Calculated properties

At the r2SCAN meta-GGA level, BaCuO2Br (space group Cmcm) shows an elastic stiffness C11 of 96.4 GPa, an elastic stiffness C12 of 29.7 GPa, an elastic stiffness C13 of 38.3 GPa, an elastic stiffness C22 of 40.6 GPa, an elastic stiffness C23 of 28.3 GPa and an elastic stiffness C33 of 150 GPa.
At the r2SCAN meta-GGA level, tetragonal Ni2 Y7 Zn1 (space group #127) shows a magnitude of the Zn quadrupole coupling constant of 2.79 MHz and a Zn NQR frequency ν$_{NQR}$ (highest line) of 0.838 MHz.
At the r2SCAN+rVV10 level, monoclinic AgC$_{12}$N$_2$H$_8$Cl (space group #5) shows an electron effective mass along an axis tilted 19 degrees from [10−1] of 2.1 mₑ, an electron effective mass along [010] of 5.0 mₑ and an electron effective mass along an axis tilted 34 degrees from [101] of 5.3 mₑ.
According to GW (G0W0 from r2SCAN), rhombohedral Ca3 Co1 O6 Sc1 (space group #167) has a calculated lowest direct bandgap of 3.73 eV, a Z(VBM) of 0.71 and a renormalisation factor Z at the conduction-band minimum of 0.71.